| Crystal | Space group | System | Method | Remark | Result |
|---|---|---|---|---|---|
| NbC | Fm-3m | Ag migration by the vacancy mechanism, on Nb's site, paired with a vacancy of Nb, rich limits set by the pure elements or spontaneous vacancies, ignoring other compounds | r2SCAN meta-GGA | this method missed its lab check; an upper bound; diffusion in real samples may be far faster | activation energy of diffusion with equilibrium vacancies, Nb-rich 6.55 eV; activation energy of diffusion with equilibrium vacancies, C-rich 6.49 eV |
| HfN | Fm-3m | In migration by the vacancy mechanism, on N's site, paired with a vacancy of N, rich limits set by the pure elements or spontaneous vacancies, ignoring other compounds | PBEsol on r2SCAN geometries | the same calculation in r2SCAN missed its lab check; diffusion in real samples may be far faster | activation energy of diffusion with equilibrium vacancies, Hf-rich 3.00 eV; activation energy of diffusion with equilibrium vacancies, N-rich 4.90 eV |
| ZrSi2 (zirconium disilicide) | No. 63 | vacancy-mediated Cr diffusion, substitutional on the Zr site, bound to V_Zr, lattice parameters c < a < b, chemical-potential bounds set by elemental phases or spontaneous vacancies, no competing compounds | RPBE on r2SCAN geometries | the same calculation in r2SCAN missed its lab check; may not be converged with the cell's size; an upper bound; diffusion in real samples may be far faster | activation energy of diffusion with equilibrium vacancies, Zr-rich 6.79 eV; activation energy of diffusion with equilibrium vacancies, Si-rich 5.13 eV |
| AlNTi2 | No. 194 | vacancy-mediated Ga diffusion, substituting for Al, as a complex with a vacant Al site | optB86b-vdW on r2SCAN geometries | the same calculation in r2SCAN missed its lab check; diffusion in real samples may be far faster | diffusion activation energy at the equilibrium vacancy concentration, bulk Al reference 3.79 eV |
| WC | P-6m2 | Ir migration by the vacancy mechanism, on C's site, paired with a vacancy of C, rich limits set by the pure elements or spontaneous vacancies, ignoring other compounds | RPBE on r2SCAN geometries | the same calculation in r2SCAN missed its lab check; diffusion in real samples may be far faster | activation energy of diffusion with equilibrium vacancies, W-rich 4.48 eV; activation energy of diffusion with equilibrium vacancies, C-rich 4.89 eV |
| RhAl (rhodium aluminide) | No. 221 | vacancy-mediated In diffusion, Rh-site species + V_Rh pair, chemical-potential range cut off by elemental precipitation or spontaneous vacancies, stability against other compounds not imposed | optB86b-vdW on r2SCAN geometries | the same calculation in r2SCAN missed its lab check; may not be converged with the cell's size; an upper bound; diffusion in real samples may be far faster | activation energy of diffusion with equilibrium vacancies, Rh-rich 4.69 eV; activation energy of diffusion with equilibrium vacancies, Al-rich 2.96 eV |
| ZrC (zirconium(IV) carbide) | No. 225 | vacancy-mediated Os diffusion, C-site species + V_C pair, chemical-potential range cut off by elemental precipitation or spontaneous vacancies, stability against other compounds not imposed | RPBE on r2SCAN geometries | the same calculation in r2SCAN missed its lab check; diffusion in real samples may be far faster | activation energy of diffusion with equilibrium vacancies, Zr-rich 1.32 eV; activation energy of diffusion with equilibrium vacancies, C-rich 2.20 eV |
| Al3Ni2 | No. 164 | vacancy-mediated Os diffusion, Al-site species + V_Al pair, chemical-potential range cut off by elemental precipitation or spontaneous vacancies, stability against other compounds not imposed | RPBE on r2SCAN geometries | the same calculation in r2SCAN missed its lab check; diffusion in real samples may be far faster | activation energy of diffusion with equilibrium vacancies, Ni-rich 2.89 eV; activation energy of diffusion with equilibrium vacancies, Al-rich 3.88 eV |
| RhSi (rhodium monosilicide) | No. 62 | vacancy-mediated Li diffusion, Si sublattice, paired with V_Si, lattice parameters b < a < c, rich limits at the elemental references or the onset of spontaneous vacancy formation, other compounds not considered | optB86b-vdW on r2SCAN geometries | the same calculation in r2SCAN missed its lab check; diffusion in real samples may be far faster | activation energy of diffusion with equilibrium vacancies, Rh-rich 2.02 eV; activation energy of diffusion with equilibrium vacancies, Si-rich 3.59 eV |
| HfC | Fm-3m | Sb migration by the vacancy mechanism, on Hf's site, paired with a vacancy of Hf, rich limits set by the pure elements or spontaneous vacancies, ignoring other compounds | RPBE on r2SCAN geometries | the same calculation in r2SCAN missed its lab check; a lower path may be missing; diffusion in real samples may be far faster | activation energy of diffusion with equilibrium vacancies, Hf-rich 10.51 eV; activation energy of diffusion with equilibrium vacancies, C-rich 9.39 eV |
| NbN | P-6m2 | Ti migration by the vacancy mechanism, on Nb's site, paired with a vacancy of Nb, rich limits set by the pure elements or spontaneous vacancies, ignoring other compounds | PBEsol on r2SCAN geometries | the same calculation in r2SCAN missed its lab check; diffusion in real samples may be far faster | activation energy of diffusion with equilibrium vacancies, Nb-rich 6.57 eV; activation energy of diffusion with equilibrium vacancies, N-rich 3.91 eV |
| Ti5Si3 | P63/mcm | Mg migration by the vacancy mechanism, on Ti's site, paired with a vacancy of Ti, rich limits set by the pure elements or spontaneous vacancies, ignoring other compounds | RPBE on r2SCAN geometries | the same calculation in r2SCAN missed its lab check; a structure wasn't relaxed in its final electronic state; diffusion in real samples may be far faster | activation energy of diffusion with equilibrium vacancies, Ti-rich 5.14 eV; activation energy of diffusion with equilibrium vacancies, Si-rich 3.94 eV |
| Nb2N (niobium subnitride) | No. 162 | vacancy-mediated Zn diffusion, Nb-site species + V_Nb pair, chemical-potential range cut off by elemental precipitation or spontaneous vacancies, stability against other compounds not imposed | PBEsol on r2SCAN geometries | the same calculation in r2SCAN missed its lab check; diffusion in real samples may be far faster | activation energy of diffusion with equilibrium vacancies, Nb-rich 6.13 eV; activation energy of diffusion with equilibrium vacancies, N-rich 4.52 eV |
| MoC (molybdenum monocarbide) | No. 187 | vacancy-mediated Pd diffusion, C-site species + V_C pair, chemical-potential range cut off by elemental precipitation or spontaneous vacancies, stability against other compounds not imposed | optB86b-vdW on r2SCAN geometries | the same calculation in r2SCAN missed its lab check; an upper bound; diffusion in real samples may be far faster | activation energy of diffusion with equilibrium vacancies, Mo-rich 3.75 eV; activation energy of diffusion with equilibrium vacancies, C-rich 4.20 eV |
| RuSi (ruthenium monosilicide) | No. 221 | vacancy-mediated Ta diffusion, Si-site species + V_Si pair, chemical-potential range cut off by elemental precipitation or spontaneous vacancies, stability against other compounds not imposed | r2SCAN meta-GGA | this method missed its lab check; may not be converged with the cell's size; diffusion in real samples may be far faster | activation energy of diffusion with equilibrium vacancies, Ru-rich 4.33 eV; activation energy of diffusion with equilibrium vacancies, Si-rich 4.60 eV |
| Ti2N (dititanium nitride) | No. 136 | vacancy-mediated K diffusion, Ti-site species + V_Ti pair, chemical-potential range cut off by elemental precipitation or spontaneous vacancies, stability against other compounds not imposed | PBEsol on r2SCAN geometries | the same calculation in r2SCAN missed its lab check; diffusion in real samples may be far faster | activation energy of diffusion with equilibrium vacancies, Ti-rich 5.64 eV; activation energy of diffusion with equilibrium vacancies, N-rich 3.43 eV |
| V2AlC (vanadium aluminium carbide) | No. 194 | vacancy-mediated Au diffusion, substituting for Al, as a complex with a vacant Al site | PBEsol on r2SCAN geometries | the same calculation in r2SCAN missed its lab check; diffusion in real samples may be far faster | diffusion activation energy at the equilibrium vacancy concentration, bulk Al reference 3.71 eV |
| TaN | P-62m | Ge migration by the vacancy mechanism, on Ta's site, paired with a vacancy of Ta, rich limits set by the pure elements or spontaneous vacancies, ignoring other compounds | PBEsol on r2SCAN geometries | the same calculation in r2SCAN missed its lab check; may not be converged with the cell's size; a structure wasn't relaxed in its final electronic state; diffusion in real samples may be far faster | activation energy of diffusion with equilibrium vacancies, Ta-rich 7.48 eV; activation energy of diffusion with equilibrium vacancies, N-rich 4.79 eV |
| TiSi (titanium monosilicide) | No. 62 | vacancy-mediated Hf diffusion, on the Ti site, paired with a V_Ti, axes b < c < a, rich limits from the pure elements or spontaneous vacancy formation, competing phases ignored | PBEsol on r2SCAN geometries | the same calculation in r2SCAN missed its lab check; diffusion in real samples may be far faster | activation energy of diffusion with equilibrium vacancies, Ti-rich 6.94 eV; activation energy of diffusion with equilibrium vacancies, Si-rich 5.23 eV |
| Ag (metallic silver) | No. 225 | vacancy-mediated Co diffusion, substituting for Ag, as a complex with a vacant Ag site | RPBE on r2SCAN geometries | the same calculation in r2SCAN missed its lab check on differences between solutes | activation energy for diffusion including vacancy formation, thermal equilibrium vacancies 1.28 eV; activation energy for diffusion with a frozen-in vacancy concentration 0.64 eV |
| HfB2 (hafnium diboride) | No. 191 | vacancy-mediated Ta diffusion, Hf-site species + V_Hf pair, chemical-potential range cut off by elemental precipitation or spontaneous vacancies, stability against other compounds not imposed | r2SCAN meta-GGA | this method missed its lab check; may not be converged with the cell's size; diffusion in real samples may be far faster | activation energy of diffusion with equilibrium vacancies, Hf-rich 11.61 eV; activation energy of diffusion with equilibrium vacancies, B-rich 8.40 eV |
| Ta2AlC | P63/mmc | Zr migration by the vacancy mechanism, starting from Zr on Al's site and a vacancy of Al, whose lowest pair has Zr moved to Ta's site | PBEsol on r2SCAN geometries | the same calculation in r2SCAN missed its lab check; diffusion in real samples may be far faster | diffusion activation energy at the equilibrium vacancy concentration, bulk Al reference 4.05 eV |
| RuTi | No. 221 | vacancy-mediated Y diffusion, starting pair Y_Ru–V_Ru, lowest pair with Y at Ti's site, elemental or spontaneous-vacancy rich limits, no competing compounds | RPBE on r2SCAN geometries | the same calculation in r2SCAN missed its lab check; a structure wasn't relaxed in its final electronic state; may not be converged with the cell's size; an upper bound; diffusion in real samples may be far faster | activation energy of diffusion with equilibrium vacancies, Ru-rich 5.57 eV; activation energy of diffusion with equilibrium vacancies, Ti-rich 4.08 eV |
| CNTi2 | No. 141 | vacancy-mediated Ge diffusion, ordered compound, not a random alloy, X_Ti–V_Ti pair (X = migrating atom) | r2SCAN meta-GGA | this method missed its lab check; diffusion in real samples may be far faster | diffusion activation energy at the equilibrium vacancy concentration, bulk Ti reference 9.26 eV |
| ScAl | Pm-3m | Sc migration by the vacancy mechanism, self-diffusion, rich limits set by the pure elements or spontaneous vacancies, ignoring other compounds | RPBE on r2SCAN geometries | the same calculation in r2SCAN missed its lab check; the whole cell distorts, so it may depend on the cell's size; an upper bound; diffusion in real samples may be far faster | activation energy of diffusion with equilibrium vacancies, Sc-rich 2.33 eV; activation energy of diffusion with equilibrium vacancies, Al-rich 1.47 eV |
| AuAl2 | Fm-3m | Al migration by the vacancy mechanism, self-diffusion, rich limits set by the pure elements or spontaneous vacancies, ignoring other compounds | PBEsol on r2SCAN geometries | the same calculation in r2SCAN missed its lab check; diffusion in real samples may be far faster | activation energy of diffusion with equilibrium vacancies, Au-rich 2.19 eV; activation energy of diffusion with equilibrium vacancies, Al-rich 2.87 eV |
| NiAl (nickel monoaluminide) | No. 221 | vacancy-mediated Zr diffusion, starting pair Zr_Ni–V_Ni, lowest pair with Zr at Al's site, elemental or spontaneous-vacancy rich limits, no competing compounds | optB86b-vdW on r2SCAN geometries | the same calculation in r2SCAN missed its lab check; an upper bound; diffusion in real samples may be far faster | activation energy of diffusion with equilibrium vacancies, Ni-rich 3.24 eV; activation energy of diffusion with equilibrium vacancies, Al-rich 2.17 eV |
| Mo2C (molybdenum hemicarbide) | No. 60 | vacancy-mediated Li diffusion, substituting for Mo, with an Mo vacancy partner, cell setting a < c < b, rich conditions bounded by the elemental phases or by spontaneous vacancy formation, other compounds neglected | r2SCAN meta-GGA | this method missed its lab check; diffusion in real samples may be far faster | activation energy of diffusion with equilibrium vacancies, Mo-rich 5.13 eV; activation energy of diffusion with equilibrium vacancies, C-rich 4.88 eV |
| Re (rhenium) | No. 194 | vacancy-mediated Ca diffusion, substituting for Re, as a complex with a vacant Re site | RPBE on r2SCAN geometries | the same calculation in r2SCAN missed its lab check on differences between solutes; may not be converged with the cell's size | activation energy for diffusion including vacancy formation, thermal equilibrium vacancies 3.85 eV; activation energy for diffusion with a frozen-in vacancy concentration 0.72 eV |
| CoSi2 | Fm-3m | Cd migration by the vacancy mechanism, on Si's site, paired with a vacancy of Si, rich limits set by the pure elements or spontaneous vacancies, ignoring other compounds | PBEsol on r2SCAN geometries | the same calculation in r2SCAN missed its lab check; a structure wasn't relaxed in its final electronic state; diffusion in real samples may be far faster | activation energy of diffusion with equilibrium vacancies, Co-rich 2.35 eV; activation energy of diffusion with equilibrium vacancies, Si-rich 3.22 eV |